Calculated properties

Within hybrid DFT (HSE06), the (010) surface of MgTiO3 (P-1) (9.7 Å film) is found to have a mean NN distance of 1.833 angstrom, a distance between the top and bottom atomic planes of the slab of 8.786 angstrom and a minimum interatomic distance of 1.707 angstrom.
the Mg4ScZn5 (110) surface (P4/mmm) (4.6 Å film) was studied in DFT (r2SCAN) (remark: doubtful: the cells may differ in a second way, such as a distortion that only some of them made, so their differences needn't come from the stated change), where its distance between the top and bottom atomic planes of the slab equals 3.309 angstrom.
GaLiO4Zn2 (I-42m) was studied in hybrid DFT (HSE06), where its calculated largest Eg near the Fermi energy equals 3.598 eV and its calculated energy gap between occupied and unoccupied states equals 3.598 eV.
Within DFT (r2SCAN), the AsPtSb (001) surface (P2_1/c) (12.5 Å film) is found to have a surface energy γ of 0.83 J/m².
Within DFT-PBEsol, a neutral Mg-on-Rh antisite in Mg3Rh2NiIn3 (P-62m) (27-atom cell) is found to have a density of states within about 0.4 eV of the Fermi energy of 0.460 states/eV per atom.
Within DFT (r2SCAN), the Hf2O8TiW (100) surface (Cmm2) (10.0 Å film) (remark: doubtful) is found to have a spin polarization near the Fermi level of 99.95 % and a maximum local spin moment of 0.905 μ_B.
A neutral Ga-on-Ti antisite defect (next to 2 Ga, 4 Ir and 8 Ti) in Ga2IrTi5 (I4/mmm) (32-atom cell) was studied in DFT (r2SCAN), where its average displacement of first-nearest-neighbor atoms away from the defect site equals 0.013 angstrom and its largest atomic shift in the host crystal equals 0.280 angstrom.
A neutral missing Nb atom in NbTi2Zn (P4/mmm) (32-atom cell) was studied in HSE12s, where its density of states within about 0.4 eV of the Fermi energy equals 0.862 states/eV per atom.